Calculated properties

We ran PET-OMAD-S (machine-learned potential) on Al4Ta3C6 in R-3m (remark: without LO-TO splitting) and found that its maximum zone-center phonon frequency (no LO-TO splitting) is 806 cm-1.